With r2SCAN meta-GGA, we obtain for a Sr–Ta defect pair (SrHf–TaHf) in ferroelectric orthorhombic HfO₂ (remark: the host may rearrange around Sr_Hf–Ta_Hf(+1)) a metastable transition level above valence band (+1/0) of 0.20 eV.